At the PET-MAD-S 1.6 (machine-learned potential) level, Li<sub>2</sub>Zn<sub>3</sub>Al intermetallic in R-3m shows a lowest optical phonon at the zone centre (negative if imaginary) of 74.78 cm⁻¹.
According to HSE06 hybrid DFT, TiRh<sub>4</sub> intermetallic in I4/mmm (same cell size and shape as CrRh<sub>4</sub>) has a lowest optical phonon at the zone centre (negative if imaginary) of 67.66 cm⁻¹.
According to r2SCAN+rVV10, Ni<sub>4</sub>SnSiO<sub>8</sub> in F-43m (at 2 gigapascals) has a largest spin moment on one atom of 1.666 μB.
According to DFT-LDA, AlPSiS in P3m1 has a theoretical smallest direct gap of 1.894 eV.
At the r2SCAN meta-GGA level, ScGa<sub>2</sub> intermetallic in Cmcm (remark: without LO-TO splitting) shows a highest zone-center phonon frequency of 275 cm-1.
According to LAK, tetragonal SrC2 in I4/mmm (-4.5% biaxial strain in the (001) plane) has an energy relative to the unstrained cell of 35.85 meV/atom and a mean in-plane stress, positive in tension of -7.164 GPa.
According to HSE06 hybrid DFT, InAl<sub>4</sub>P<sub>3</sub>As<sub>2</sub> in Imm2 has a theoretical smallest direct gap of 2.266 eV.
According to r2SCAN meta-GGA, Sn2PbSiO8 in Cmmm has a density of 7.319 g/cm³, a mean distance to the nearest neighbour of 1.924 Å, a lattice constant a of 6.557 Å, a lattice constant b of 6.607 Å, a lattice constant c of 6.292 Å and a mean distance from the Pb site to its 6 nearest neighbours of 2.153 Å.